Simulation summary

At the HSE06 hybrid DFT level, Al3NbTi2 [Cmmm] shows a lowest q = 0 optical phonon frequency ν_opt (minus sign if imaginary) of 218.0 cm⁻¹.
According to SevenNet-l3i5 (machine-learned potential), Sn2Cu2Y2Se5S [P1] has a compression modulus of 33 GPa.